According to RPBE, a neutral Si-on-Ni antisite in PtNiSi2 (platinum nickel silicide) (Pmc2_1) (simulation box of 32 atoms) has a density of states within about 0.4 eV of the Fermi level of 0.300 states/eV per atom.
According to DFT (LDA), GaInPSb (11-20) (R3m) (6.4 Å thin film) has a computed smallest direct gap of 0.513 eV.
At the MACE-MPA-0 (machine-learned potential) level, In2GaAlN4 (indium gallium aluminum nitride) (Cm) shows a volume of 13.4 Å³ per atom.
According to DFT-PBE, the (111) surface of L12 Fe3Pt (Pm-3m) (8.6 Å film) has a surface energy of 1.92 J/m².
At the SCAN level, orthorhombic PtGe (001) (6.2 Å thin film) (remark: doubtful) shows a density of states within about 0.2 eV of the Fermi level of 0.462 states/eV per atom.
At the PBE+D3 level, a two-dimensional structure of InSbSTe2 (R3m) (N = 2 layers) (remark: doubtful) shows an electron affinity of 4.82 eV.
At the DFT (r2SCAN) level, rock-salt GdSb shows a density of states within about 0.4 eV of the Fermi level of 0.107 states/eV per atom, a spin polarisation near the Fermi level of 23.63 % and a largest spin moment on one atom of 7.041 μB.
At the DFT-PBEsol level, the (10-10) surface of EuIn2Bi2 intermetallic (P-3m1) (13.9 Å thin film) shows a mean distance to the nearest neighbour of 3.071 Å, a distance between the film's outermost nuclei of 12.15 Å and a shortest distance between two atoms of 2.970 Å.